Simulation summary

gallium zinc oxide (amorphous, 1 Ga per 5 Zn), Ga atom (bonded to 5 O; 3.97 Å from the defect) at interstitial H (charge +1; as a hydroxyl; nearest metals Zn at 2.4 Å, Ga at 2.5 Å, Zn at 2.6 Å, Zn at 2.6 Å and Zn at 2.8 Å) by HSE06 on r2SCAN geometries (remark: such values missed their lab check; a learned potential made the glass; includes a lasting rearrangement of the glass; the sign means little, as η is near 1) -> ⁷¹Ga quadrupole coupling constant (C_Q) -8.1 MHz
amorphous oxide with a metal composition of In:Ga:Zn = 3:2:1, Ga atom (bonded to 4 O; 3.27 Å from the defect) at an O vacancy (charge +2; the missing O was bonded to 4 In; nearest metals In at 2.4 Å, In at 2.4 Å, In at 2.6 Å, In at 2.7 Å and Ga at 3.3 Å) by HSE06 on r2SCAN geometries (remark: such values missed their lab check; a learned potential made the glass; includes a lasting rearrangement of the glass) -> ⁷¹Ga quadrupole coupling constant (C_Q) 32.9 MHz
amorphous oxide with a metal composition of In:Ga:Zn = 1:1:2, Ga atom (bonded to 4 O and 1 H; to 4 O without the defect; 1.76 Å from the defect) at interstitial H (charge -1; as H on metal; nearest metals Zn at 1.6 Å, Ga at 1.8 Å, Zn at 2.9 Å, Ga at 3.0 Å and Ga at 3.3 Å) by LAK on r2SCAN geometries (remark: such values missed their lab check; a learned potential made the glass; usually not the lowest form at this charge; includes a lasting rearrangement of the glass) -> ⁷¹Ga quadrupole coupling constant (C_Q) -10.9 MHz
amorphous In-Ga oxide (In:Ga = 1:5), Ga atom (bonded to 4 O at 1.81 to 1.91 Å), defect-free, quenched sample 8 by LAK on r2SCAN geometries (remark: such values missed their lab check; a learned potential made the glass) -> ⁷¹Ga quadrupole coupling constant (C_Q) -15.2 MHz